Calculated properties

crystal & case & method & remark & defect formation energy E^f[X^q] for q = +1 [eV] \\
\hline
Cl_O in amorphous In-Zn oxide (In:Zn = 1:1) & O site whose first shell was In at 2.10, 2.14, 2.17 and 2.18 Å, electron chemical potential at the CBM, atomic chemical potentials set by ½Cl$_{2}$ and ½O$_{2}$ & DD-PBE0 & a learned potential made the glass; not checked against measurements; one site in one model & 2.01 \\